tetragonal BeZnS2 (space group P-4m2), [100] axis strained by +1%, remaining dimensions unchanged by r²SCAN0 → computed energy band gap 5.0 eV
rock-salt strontium sulphide, external pressure of 4 GPa by DFT (PBEsol) → computed energy band gap 2.1 eV; vs expt.: SrS (Fm-3m) at ambient pressure: band gap 4.1 eV (298 K)
antifluorite lithium selenide, biaxially strained by +1% in the (111) plane by DFT (LDA) → computed energy band gap 2.8 eV
cubic perovskite CsCaF3 (space group Pm-3m) by HSE06@PBE → computed energy band gap 9.4 eV
trigonal Cu3Bi2 (space group P-3m1) by DFT (PBE) → computed energy band gap 0.0 eV
alpha-aluminum, uniaxial [001] strain of -2% by DFT (PBE) → computed energy band gap 0.0 eV; vs expt.: unstrained Al (Fm-3m): band gap 0 eV (a metal, no gap)
rhombohedral germanium monotelluride, biaxially strained by +1% in the (0001) plane by revPBE → computed energy band gap 0.6 eV; vs expt.: unstrained GeTe (R3m): optical gap 0.8 eV (crystalline, approximate absorption edge, probably Burstein-shifted above the true gap)
cubic perovskite RbMgF3 (space group Pm-3m) by HSE06@PBE → computed energy band gap 9.5 eV
GaBPSb (space group P3m1), +4.5% biaxial strain in the (0001) plane by GW (G₀W₀@PBEsol) → computed energy band gap 0.8 eV
NaSnN (space group P63mc) by DFT (PBEsol) → computed energy band gap 1.1 eV
zinc-blende Si0.5Ge0.5, (001) plane strained biaxially by -1.5%, remaining dimensions unchanged by GW (G₀W₀@PBE) → computed energy band gap 0.9 eV; vs expt.: Si0.5Ge0.5 (alloy, amorphous): optical gap 1.43 eV (film, hydrogenated a-Si,Ge:H, about 50 at.% Ge, magnetron sputtered, Tauc plot)
cubic LiPt2 (space group Fd-3m) by DFT (r2SCAN) → computed energy band gap 0.0 eV